DFT results

r2SCAN+U gives Ca₃YMn₄O₁₂ (space group Pm) a partial DOS of Ca 3d states at EF per eV and Ca atom of 0.006, a partial DOS of Y 4d states at EF per eV and Y atom of 0.010, a partial DOS of Mn 3d states at EF per eV and Mn atom of 0.31 and a partial DOS of O 2p states at EF per eV and O atom of 0.069. r2SCAN+rVV10 predicts that TaTe₂ (space group C2/m) has a B0 of 35 GPa. r2SCAN predicts that Ba2Mg2As2O (space group C2/m) has a stiffness coefficient c11 of 125 GPa, a stiffness coefficient c12 of 19.8 GPa, a stiffness coefficient c13 of 31.2 GPa, a stiffness coefficient c22 of 106 GPa, a stiffness coefficient c23 of 33.4 GPa and a stiffness coefficient c33 of 72.7 GPa. r2SCAN+rVV10 gives BaTe₆ (space group P2₁/m) a Bader partial charge averaged over Ba sites of 1.41 e and a Bader partial charge averaged over Te sites of -0.23 e. r2SCAN+rVV10 predicts that Ag3Sn3Se8 (space group R-3m) has a tin electric field gradient (Vzz) of 5.37 ×10²¹ V/m² and a ηQ(Sn) of 0.29. r2SCAN predicts that YScSb (space group P4/nmm) has a volume magnetization μ0M of 0.052 T and a degree of spin polarisation at the Fermi energy of 24 %. r2SCAN gives YFeRuB2 (space group I-4m2) an yttrium electric field gradient (Vzz) of -8.87 ×10²¹ V/m², a ηQ(Y) of 0.00, an iron electric field gradient (Vzz) of 3.24 ×10²¹ V/m², a ηQ(Fe) of 0.00, a ruthenium electric field gradient (Vzz) of 4.60 ×10²¹ V/m² and a ηQ(Ru) of 0.00. r2SCAN gives SmGa₂ (space group P6/mmm) (remark: metallic, and in good metals electrons carry most of the heat) a Pugh's ratio B/G of 1.26, a compressional wave velocity of 4.73 km s⁻¹, a shear-wave speed cs of 2.93 km s⁻¹, an average sound velocity of 3.23 km s⁻¹, a θD of 345 K and a κL,min of 0.76 W/m·K. r2SCAN+rVV10 predicts that ZnC2H6 (space group P21/c) has a Pugh's ratio B/G of 2.07, a compressional wave velocity of 3.04 km s⁻¹, a shear-wave speed cs of 1.65 km s⁻¹, an average sound velocity of 1.84 km s⁻¹, a θD of 262 K and a κL,min of 0.80 W/m·K. r2SCAN predicts that Zr₅Sn₃O (space group P6₃/mcm) has a stiffness coefficient c11 of 228 GPa, a stiffness coefficient c12 of 102 GPa, a stiffness coefficient c13 of 69.0 GPa, a stiffness coefficient c33 of 231 GPa and a stiffness coefficient c44 of 63.1 GPa. r2SCAN+SOC gives Na4SrSi3O9 (space group R32) an energy separation of the spin-split valence bands of 2 meV and a conduction-band spin splitting of 0.00 meV. r2SCAN gives Pd5AgGa3 (space group P63/mcm) an interband contribution to ε2 at 3 eV of 8.6 and an interband contribution to ε2 at 5 eV of 6.2. r2SCAN gives SrNbO₂N (space group P4₂/mcm) a volume per atom of 13.2 Å3/atom. r2SCAN gives BaAl2Si2O8 (space group P21/c) a Bader partial charge averaged over Ba sites of 1.70 e, a Bader partial charge averaged over Al sites of 2.58 e, a Bader partial charge averaged over Si sites of 3.33 e and a Bader partial charge averaged over O sites of -1.69 e. r2SCAN predicts that Y2MnNi3Ge4 (space group P-4m2) has a stiffness coefficient c11 of 195 GPa, a stiffness coefficient c12 of 58.3 GPa, a stiffness coefficient c13 of 96.3 GPa, a stiffness coefficient c33 of 180 GPa, a stiffness coefficient c44 of 69.7 GPa and a stiffness coefficient c66 of 58.1 GPa. r2SCAN+rVV10 gives BaAl₄Se₇ (space group Pc) a shear modulus G of 17.7 GPa, an E of 45.5 GPa, a transverse contraction ratio of 0.29, a density of 4.22 g cm⁻³, an incompressibility K of 35.0 GPa and a universal anisotropy factor AU of 0.88.